Simulation summary

orthorhombic Sc4NiTe (Pnma, no. 62)
functional: r2SCAN+rVV10
formation energy per atom: -0.6 eV per atom

monoclinic Ag2MgGeS4 (Pc, no. 7)
functional: r²SCAN
formation energy per atom: -0.7 eV per atom

Pt32C (Pm-3m), no spin
functional: r²SCAN
formation energy per atom: 0.1 eV per atom

orthorhombic Nd5AgTe4 (Immm, no. 71)
functional: r²SCAN
formation energy per atom: -1.4 eV per atom